Within r²SCAN+rVV10, 2H-CrS$_2$ is found to have a frequency of the highest optical mode at Γ in the computed cell of 521.9 cm-1. Within DFT (r2SCAN), MnHfF$_6$ (space group P$\bar{1}$, No. 2) is found to have a frequency of the highest optical mode at Γ in the computed cell of 652.1 cm-1 and a maximum local spin moment of 4.450 μ_B. Within DFT (r2SCAN), CaHg$_3$F$_8$ (space group Pm$\bar{3}$m, No. 221) is found to have a frequency of the highest optical mode at Γ in the computed cell of 380.9 cm-1 and a mixing energy relative to CaF$_2$ and HgF$_2$ in the Fm$\bar{3}$m structure of 0.287 meV/atom. Within MACE-MPA-0+D3(BJ) (machine-learned potential), CuNCO (space group Cmcm) is found to have a frequency of the highest optical mode at Γ in the computed cell of 2136 cm-1. Within DFT (LDA), BeHF (space group I2$_1$2$_1$2$_1$, No. 24) (remark: doubtful: it relaxed to a cell whose proportions differ from the given one's by over 8%) is found to have a frequency of the highest optical mode at Γ in the computed cell of 1994 cm-1. Y$_2$GeMoO$_8$ (space group I$\bar{4}$, No. 82) was studied in MACE-MPA-0 (machine-learned potential), where its frequency of the highest optical mode at Γ in the computed cell equals 847.5 cm-1. AgMnO$_2$ (space group P2/c, No. 13) was studied in DFT (r2SCAN) (remark: doubtful), where its frequency of the highest optical mode at Γ in the computed cell equals 653.9 cm-1. Sn3PtS4Se2Te2 (space group P1) was studied in r²SCAN+D3(BJ), where its frequency of the highest optical mode at Γ in the computed cell equals 301.1 cm-1 and its mixing energy relative to Pt$_2$S$_2$SeTe and Sn$_2$S$_2$SeTe in the Cm structure equals -35.62 meV/atom. Within PET-OMat-S (machine-learned potential), WIrNiSi$_3$ (space group Pmm2, No. 25) is found to have a frequency of the highest optical mode at Γ in the computed cell of 364.6 cm-1. Ti2CuHg (space group P4/mmm) was studied in DFT (r2SCAN), where its frequency of the highest optical mode at Γ in the computed cell equals 290.3 cm-1. Within hybrid DFT (HSE06), K2CdCl4 (space group C2/m) is found to have a frequency of the highest optical mode at Γ in the computed cell of 239.0 cm-1. TaAg (space group C2/m, No. 12) was studied in PET-OMat-S (machine-learned potential), where its frequency of the highest optical mode at Γ in the computed cell equals 173.3 cm-1. K$_3$H$_3$BrCl$_2$I$_3$ (space group P1, No. 1) was studied in DFT (r2SCAN), where its frequency of the highest optical mode at Γ in the computed cell equals 2115 cm-1 and its mixing energy relative to KHClI and KHBrI in the Pm structure equals 0.090 meV/atom. Within DFT (r2SCAN), m-ZrO$_2$ (remark: doubtful: two programs disagree under PBEsol) is found to have a frequency of the highest optical mode at Γ in the computed cell of 747.8 cm-1. Au$_2$Al$_2$SeS$_3$ (space group Pm, No. 6) was studied in HSE06+D3, where its frequency of the highest optical mode at Γ in the computed cell equals 505.0 cm-1 and its mixing energy relative to AuAlS$_2$ and AuAlSe$_2$ in the Pccm structure equals 1.119 meV/atom. Within SevenNet-l3i5 (machine-learned potential), Pt$_2$B (space group I4/mcm, No. 140) (lattice parameters set to Co$_2$B values) is found to have a frequency of the highest optical mode at Γ in the computed cell of 510.8 cm-1. Within DFT (r2SCAN), A15 Nb$_3$Bi is found to have a frequency of the highest optical mode at Γ in the computed cell of 210.8 cm-1, a Poisson's ratio (Voigt–Reuss–Hill average) of 0.314, a longitudinal wave speed c$_L$ in a polycrystal of 5.001 km/s, a polycrystalline transverse sound velocity of 2.602 km/s and a Debye temperature from elastic constants of 323.9 K. Fe$_4$PdPt$_3$ (space group C222, No. 21) was studied in SevenNet-l3i5 (machine-learned potential), where its frequency of the highest optical mode at Γ in the computed cell equals 227.6 cm-1 and its mixing energy relative to FePt and FePd in the I41/amd structure equals -5.300 meV/atom. ZrTi$_2$Pt$_3$GeSi$_2$ (space group Cm, No. 8) was studied in PET-OMat-S (machine-learned potential), where its frequency of the highest optical mode at Γ in the computed cell equals 338.3 cm-1 and its mixing energy relative to Ti$_3$Pt$_3$GeSi$_2$ and Zr$_3$Pt$_3$GeSi$_2$ in the Imm2 structure equals 10.32 meV/atom. FrCsKLaI$_6$ (space group F$\bar{4}$3m, No. 216) was studied in DFT (r2SCAN), where its frequency of the highest optical mode at Γ in the computed cell equals 147.0 cm-1. Within DFT (r2SCAN), Zr$_2$Pt$_2$PbSn (space group R3m, No. 160) is found to have a frequency of the highest optical mode at Γ in the computed cell of 216.4 cm-1. Within PET-OMat-S (machine-learned potential), ordered Zr$_{1.75}$Ti$_{0.25}$N (space group Imm2, No. 44) is found to have a frequency of the highest optical mode at Γ in the computed cell of 523.9 cm-1 and a mixing energy relative to Zr$_2$N and Ti$_2$N in the P42/mnm structure of 20.86 meV/atom. ZrTi3S8 (space group R-3m) was studied in DFT (r2SCAN), where its frequency of the highest optical mode at Γ in the computed cell equals 373.0 cm-1. Within MACE-MPA-0 (machine-learned potential), Sc$_4$Ag$_4$Al$_3$Ga (space group Imm2, No. 44) is found to have a frequency of the highest optical mode at Γ in the computed cell of 295.1 cm-1.